Calculated properties

amorphous HfO2 with 6.7 OH per nm², reaction O-H* + HfCl4 → O-HfCl3* + HCl at a full inhibitor layer of phenylphosphonic acid (bound by PhPO3H2 + OH* → PC6H5O3* + H* + H2O; 3.3 per nm²), 1.19 nm² cell / HSE06-D3(BJ)//r2SCAN+rVV10 (remark: not checked against measurements; one patch of a glass that a learned potential made) / reaction energy with the products still adsorbed, referenced to the separated reactants -0.79 eV / reaction energy to the fully separated products, referenced to the separated reactants -1.04 eV
bare TiN(100) slab, Mo(CO)6 adsorbed on a full inhibitor layer of isopropanol (bound by iPrOH → C3H7O* + ½ H2; 5.0 per nm²), 1.78 nm² periodic slab model / transition-state theory on optB88-vdW//r2SCAN+rVV10 (remark: not checked against measurements; its electronic state is in doubt; with estimated vibrations) / lg(k_des/s⁻¹), molecular desorption, T = 150 °C 11.4 / lg(k_des/s⁻¹), molecular desorption, T = 250 °C 12.4 / lg(k_des/s⁻¹), molecular desorption, T = 350 °C 13.0
methylated amorphous SiO2 (a model of SiOCH), with 2.8 Si-CH3 and 1.4 OH per nm², tricarbonyl(trimethylenemethane)ruthenium adsorbed on a full inhibitor layer of (tert-butyl)(dimethylamino)dimethylsilane (bound by SiMe2(tBu)(NMe2) + H* → SiC6H15* + C2H7N; 0.7 per nm²), 1.45 nm² cell / optB88-vdW//r2SCAN+rVV10 (remark: not checked against measurements; one patch of a glass that a learned potential made; the slab may have a lower form) / molecular ΔE_ads (negative for binding) -0.77 eV